First-principles data

hexagonal GaYO₃ (P6₃cm) was studied in HSE06, where its calculated least direct gap equals 4.76 eV and its calculated band gap with spin-orbit coupling equals 4.74 eV.
Nd₂PbSi₂S₈ (Cc) was studied in r2SCAN, where its volume equals 24.2 Å³/atom.
Within r2SCAN+rVV10, La₂CaB₂N₄ (Immm) is found to have a volume of 13.9 Å³/atom.
Within r2SCAN, PtSrGe₃ (I4mm) is found to have a net magnetic moment of 0.00 μB/atom.
Within r2SCAN+U, MnNi₆O₈ (Cmmm) is found to have a formation energy of -1.34 eV/atom.
1T-CrSe₂ was studied in vdW-DF-cx, where its volume equals 19.4 Å³/atom.
Within r2SCAN, Ta2BeB (P21/m) is found to have a density of 13.20 g/cm³, an energy above competing phases of -47 meV/atom, a cohesive energy of 7.11 eV/atom and a states at Fermi level of 0.34 per eV per atom.
Within r2SCAN+rVV10, against HSE06's band edges, the point defect Au_Mg in CdMgTe₂ (P4̄m2) is found to have a defect's acceptor level, above the valence-band top of 0.94 eV and a defect's deepest level, from the nearer band edge of 0.94 eV.